* pristine Pt(111), one impact of a neutral 4 eV Xe atom, incident axis tilted 45° from the surface normal, two top-layer Pt atoms 0.94 and 1.90 Å off axis, slab T = 0 K: r2SCAN molecular dynamics (remark: not checked against measurements; one trajectory, not a mean) exit angle of the reflected Xe (from the normal) 63 degrees, scattering angle of the reflected Xe (from its incident direction) 72 degrees